ZrTa2C3 (P-3m1, No. 164), point defect Sc_Zr, 1 in every 4 substituted by vdW-DF-cx => density of states within about 0.4 eV of the Fermi level 0.279 states/eV per atom
NiAs-type chromium antimonide, (11-20)-oriented surface, 5.9 Å slab by DFT (PBEsol) => work function 4.47 eV
lead fluoride (Fm-3m, No. 225) by DFT (PBEsol) => lattice constant a 5.891 Å [lab value: a = 5.927 Å (β, fluorite type)]
rock-salt MgSe (Fm-3m), (001) surface, 8.2 Å film by DFT (PBEsol) => surface energy 0.43 J/m²
B1 hafnium carbide, (001)-oriented surface, 7.0 Å slab by RPBE (remark: doubtful: it includes the strain energy of another functional's geometry) => surface energy 1.68 J/m² [lab value: HfC (phase not stated): mean surface energy = 1.825 J/m² (1773 K, multiphase equilibrium)]
Pt6InSb (P4/mmm, No. 123), point defect V_In^0, 32-atom simulation cell, with respect to the elemental phases by DFT (PBE) => defect formation energy 2.21 eV
Ga2Al4AsP2Sb3 (Pm, No. 6) by DFT (PBEsol) => mean distance from As to its 4 nearest neighbours 2.495 Å, mean distance from P to its 4 nearest neighbours 2.428 Å
K3Au3Sb2 (R-3m, No. 166), point defect Se_Sb, 1 in every 8 substituted by rVV10 (remark: doubtful: it includes the strain energy of another functional's geometry) => substitution energy -0.10 eV
TiWN2 (P-6m2, No. 187), (11-20)-oriented surface, 4.3 Å slab by DFT (PBE) => work function 4.02 eV
Si2GeSn (P3m1, No. 156), (11-20)-oriented surface, d_slab = 8.1 Å, hydrogen termination by DFT (r2SCAN) => surface energy relative to the bulk and H2 molecules 0.187 J/m²
rutile SnO2 (P42/mnm), (001) surface, 9.6 Å film by DFT (PBEsol) => surface energy 1.96 J/m²
VPtS4 (P-3m1, No. 164) by rev-vdW-DF2 => density of states within about 0.4 eV of the Fermi level 0.466 states/eV per atom, spin polarisation near the Fermi level 61.03 %, largest spin moment on one atom 1.118 μB